First-principles data

PBE+D3(BJ) run on ordered AlAs0.5P0.5 [P-4m2, tetragonal] finished: energy of mixing from AlP and AlAs in the F-43m structure = 8.382 meV/atom
AM05 run on ordered AlAs0.25P0.75 [P-43m, cubic] (remark: doubtful: it includes the strain energy of another functional's geometry) finished: energy of mixing from AlP and AlAs in the F-43m structure = 5.319 meV/atom